{"compound": "β-MoSi2", "space_group": "P6222, no. 180", "system": "Ni interstitial", "method": "HSE06 hybrid DFT", "remark": "a lower state may be missing; this method missed its lab check", "only stable charge [e]": 0.00}
{"compound": "ferroelectric orthorhombic (Pca2_1) Hf0.5Zr0.5O2(001) sandwiched between short-circuited Rh(001) electrodes", "system": "single-domain ordered-alloy slab with 8 cation planes, face-centered cubic rhodium strained to match it, abrupt contacts, P = 0 for cubic fluorite, planes indexed in the direction of P", "method": "r2SCAN+rVV10", "remark": "not checked against measurements; the electrode is strained by up to 6.2%; an electrode reconstructed", "out-of-plane polar cation-anion offset in cation plane 2 [Å]": 0.31, "out-of-plane polar cation-anion offset in cation plane 3 [Å]": 0.32, "out-of-plane polar cation-anion offset in cation plane 4 [Å]": 0.32, "out-of-plane polar cation-anion offset in cation plane 5 [Å]": 0.32, "out-of-plane polar cation-anion offset in cation plane 6 [Å]": 0.33, "out-of-plane polar cation-anion offset in cation plane 7 [Å]": 0.34}
{"compound": "tetragonal (P42/nmc) Hf0.5Zr0.5O2 with Ge on 6.25% of the cation sites and uncompensated vacancies on 3.12% of the O sites", "system": "stress-free, one quasi-random Hf15Zr15Ge2O62 cell", "method": "HSE06 on r2SCAN+rVV10 geometries", "remark": "the same calculation in r2SCAN+rVV10 missed its lab check", "energy relative to the polar Pca21 phase [meV per formula unit]": 10.4}
{"compound": "a free-standing (011) film of 8 cation layers cut from polar orthorhombic (Pca21) Hf0.5Zr0.5O2", "system": "polar axis c, Hf and Zr in alternate planes, 1×2 cell, with 3 × (OH⁻ added on the positive face and H⁺ added on the negative face) per 75 Å² cell", "method": "r2SCAN+rVV10", "remark": "not checked against measurements; includes the effect of the field from its faces' net charge; it may have no barrier to the lower form; only metastable", "excess energy per surface area (mean of both faces, relative to the crystal and free H2O at 0 K) [J/m²]": 1.224, "energy relative to the bulk monoclinic (P21/c) phase and free H2O at 0 K [meV per cation]": 396.6, "energy above the lowest structure found for this film [meV per cation]": 20}
{"compound": "clean Mo(110)", "system": "F atom (in CF; bonded to C) of reacted CF2 (split into CF (on Mo) and F (on Mo)), adsorbed at an areal density of 0.89/nm²", "method": "PBEsol ΔSCF on r2SCAN+rVV10 geometries", "remark": "not checked against measurements; other products may be lower", "core-level F 1s binding-energy shift (relative to F bonded to C in gaseous CF2, after adding the adsorbate-free surface's work function) [eV]": -5.54}
{"compound": "clean In2O3(111) surface of the bixbyite phase", "system": "reaction In* + WCl6(g) → [1 W in In's place, with 3 Cl adsorbed]* + InCl3(g) at a top In atom (originally bonded to 5 O), 1.78 nm² supercell", "method": "ωB97M-V//r2SCAN+rVV10", "remark": "not checked against measurements", "reaction energy of the conversion [eV]": -6.47}
{"compound": "layer of atomic F on the Al/Sc-terminated Al3Sc(111) surface", "system": "10.3 × 10¹⁴ F atoms/cm²", "method": "rev-vdW-DF2", "remark": "this method missed its lab check on pure metals; metastable, as a structure with a displaced host atom lies lower", "mean adsorption energy per F atom (F taken from gaseous HF minus ½ H2, negative if exothermic) [eV]": -1.79}
{"compound": "α-quartz SiO2", "space_group": "P3221, no. 154", "system": "Cu on the Si site, ground-state configuration in each charge state", "method": "DD-r2SCAN", "remark": "not checked against measurements", "transition level above valence band (-1/-2) [eV]": 5.83, "pressure coefficient of the transition level's height above the valence band (-1/-2) [meV/GPa]": 33, "pressure coefficient of the transition level's depth below the conduction band (-1/-2) [meV/GPa]": 96}